[r2SCAN+rVV10] vitreous MgSiO3, reaction Mg-O + H2 → Mg-H + H-O of one molecule with one Mg-O bond, at one 2.01 Å bond picked for a low transition state, with the attacked Mg bonded to 4 O, and the leaving O to 1 Si and 3 Mg at angles of 88°, 91° and 122° to the bond, in the product (remark: a learned potential made the glass; other bonds change too): distance from the attacked Mg to the leaving O = 3.46 Å, distance from the attacked Mg to the molecule's attacking H = 1.82 Å, distance from the molecule's attacking H to the transferred H = 3.29 Å, distance from the leaving O to the transferred H = 0.98 Å